{"formula": "amorphous SiO2 with free OH at a surface density of 1.4 groups/nm²", "case": "one impact of a neutral 5 eV Cl atom, at normal incidence, lateral offsets 0.34 Å from O (0.6 Å down from the top) and 1.46 Å from Si (1.2 Å down from the top), surface at 0 K", "xc": "r²SCAN molecular dynamics", "remark": "not checked against measurements; one trajectory, not a mean; a learned potential made the glass", "relaxed depth of the retained Cl below the topmost host atom (negative if above) [angstrom]": -0.4, "number of lost slab bonds between the atoms that remain, after relaxing": 1, "newly formed bond count in the slab among the atoms that remain, after relaxation": 0.00}
{"formula": "uncovered Mo(110) substrate", "case": "one impact of a neutral 5 eV Cl atom, 0 K slab, normal-incidence trajectory whose line lies 0.87 Å from one Mo at the top and 0.84 Å from another Mo 2.1 Å under the top", "xc": "r²SCAN molecular dynamics", "remark": "not checked against measurements; one trajectory, not a mean", "relaxed depth of the retained Cl below the topmost host atom (negative if above) [angstrom]": -2.0, "number of lost slab bonds between the atoms that remain, after relaxing": 0.00}